Q: What does RPA@r2SCAN give for Ni2In-type calcium difluoride?
A: The energy relative to the fluorite structure is 207.0 meV/atom.

Q: What does PBEsol give for Ni2In-type strontium difluoride?
A: The energy relative to the fluorite structure is 152.5 meV/atom.